At the r2SCAN ΔSCF level, a Ta atom (bonded to 1 O at 2.04 Å and 5 N at 2.22 to 2.28 Å; in the electrode's outer plane) in a stack of amorphous Al2O3 layer between (001)-oriented TaN electrodes with an additional 4.8 oxygen atoms per square nanometre (remark: atoms' shifts narrowly missed their lab check; one small model of the interface; the stack has a lower, rebuilt form) shows a Ta 4f binding-energy shift from gaseous TaF5 (Fermi-level reference for the solid, vacuum-level reference for the gas) of -11.81 eV and a XPS binding-energy shift of Ta 4f referenced to the average line in the electrode's interior of -0.07 eV.
According to HSE06-D3//r2SCAN+rVV10, ClF3/Si(111):H, with each top-layer Si bonded to a single H (coverage 0.87 per nm², reacted: split into FCl (unbound) and 2 × F (on Si), 2 Cl-F bonds opened) (remark: not checked against measurements; other products may be lower) has a reactive adsorption energy relative to the gas-phase molecule (negative = exothermic) of -6.19 eV.
According to DFT-LDA, Al-doped tetragonal (P42/nmc) Hf0.5Zr0.5O2 with Al on 6.25% of cation sites and compensating vacancies on 1.56% of O sites (on a (111) polar-phase template at 0% epitaxial strain, in its own energetically favored orientation, one Hf15Zr15Al2O63 quasirandom configuration) (remark: not checked against measurements; the tetragonal cell is distorted, and is tetragonal only on average) has a shortest axis of the pseudocubic unit cell of 5.018 Å, an intermediate pseudocubic lattice parameter of 5.026 Å and a longest cell edge in the pseudocubic setting of 5.120 Å.
At the rev-vdW-DF2 level, P adlayer on the Si-terminated Mo3Si(110) surface (supercell area of 1.35 nm²) (remark: not checked against measurements) shows a mean formation energy per adsorbate at 13.3 per nm², against PH3(g) and H2(g) of -0.66 eV and a mean formation energy per adsorbate at 14.8 per nm², against PH3(g) and H2(g) of -0.55 eV.